DFT results

Calculations on Ge diffusing along the (11-22)[1-100] STGB of hcp Ru with DFT (PBEsol) (remark: the same calculation in r2SCAN missed its lab check) yield an Em(Ge_Ru–V_Ru) along [1-100] of 2.07 eV and an Em(Ge_Ru–V_Ru) along [11-2-3] of 1.71 eV.
With DFT (r2SCAN), we obtain for an O atom (bonded to 2 In and 2 Zn at 1.99 to 2.20 Å) in In-Zn-O in the amorphous phase (In:Zn at. ratio 1:1) (defect-free, quenched sample 6) (remark: such values missed their lab check; a learned potential made the glass) an oxygen-17 quadrupolar coupling C_Q of 1.80 MHz and a η (EFG) of 0.58.
With r2SCAN with half a core hole, we obtain for an O atom (neighbours In at 2.14 Å (which has 5 O), In at 2.14 Å (6 O), In at 2.23 Å (6 O), In at 2.30 Å (6 O)) in In-Zn-O in the amorphous phase (In:Zn at. ratio 5:1) (defect-free, quenched sample 6, 1 eV broadening, energy scale calibrated to ZnO's measured peak) (remark: such values missed their lab check; a learned potential made the glass) an O K-edge absorption onset at a cross section of 0.25 Mb of 531.64 eV, an O K-edge XAS centroid (528–548 eV) of 538.19 eV, a location of the 1st of 2 maxima in the O K-edge absorption cross-section of 533.8 eV and a hν at the 2nd of 2 O K-edge absorption maxima of 539.4 eV.
Calculations on an ordered monolayer of the carboxylic acid C7H6O2 (R-COOH → RCOO* + H*, R = phenyl, H* on a surface anion) on bare RuO2(110) (3.4 molecules per nm², 2 per cell) with r2SCAN+rVV10 on rev-vdW-DF2 geometries (remark: not checked against measurements; r2SCAN+rVV10's magnetism here may be an artefact; without spin, though the layer may be magnetic) yield a ΔE_rxn per molecule (vs uncoated surface + gas, negative if favourable) of -2.79 eV.
Calculations on a B atom (in BCl; bonded to Cl, and to 2 O of the surface) of the adsorbed product of the step O-H* + O-BCl2* → (O)2BCl* + HCl (earlier: BCl3 binds at O-H and loses Cl as HCl) on (101) surface of α-cristobalite SiO2 with a single-silanol density of 4.9 nm⁻² (coverage 0.61 per nm²) with r2SCAN ΔSCF on r2SCAN+rVV10 geometries (remark: its lab check passed, but had no case like this; the product may have lower forms) yield a B 1s core-level binding energy (CLBE, from the surface's pre-adsorption vacuum level, aligned to one measured peak) of 199.39 eV.
With HSE06 on r2SCAN+rVV10 geometries, we obtain for strontium- and tungsten-codoped HfO2, space group Pbcn (No. 60), cation-site fractions 3.12% Sr and 3.12% W (stress-free, one quasi-random Hf30SrWO64 cell) (remark: not checked against measurements) an energy of the highest filled state with respect to the polar Pca2_1 phase's, with the anions as the alignment reference of -0.34 eV and a CBM relative to the polar Pca21 phase's CBM, anion-aligned of 0.33 eV.
Calculations on an H atom (neighbours In at 1.84 Å (which has 5 O), Zn at 2.12 Å (4 O), In at 2.30 Å (4 O); nearest O at 2.45 and 2.53 Å) at an O vacancy with one H 2.1 Å away (charge -1; as H on metal; the missing O was bonded to 3 In and 1 Zn; the metals nearest to the vacant site are Zn at 1.7 Å, In at 1.7 Å, In at 2.1 Å, In at 2.6 Å and Zn at 3.6 Å) in amorphous oxide with a metal composition of In:Ga:Zn = 2:1:2 with HSE06 on r2SCAN geometries (remark: such values missed their lab check, which had only other elements; a learned potential made the glass; it may ionize in a larger cell; metals trap two of the electrons, and in HSE06 such forms are almost never as stable as charge +1) yield a nuclear quadrupole coupling constant C_Q of ²H of 0.040 MHz and a η (EFG) of 0.58.
With rev-vdW-DF2, we obtain for parallel bilayer BN on the sliding pathway with initial state Ab Bc and final state Ab Ca (at -2% biaxial strain, sites lettered from the bottom, anions in capitals) (remark: not checked against measurements) a max. interlayer shear stress of 256 MPa.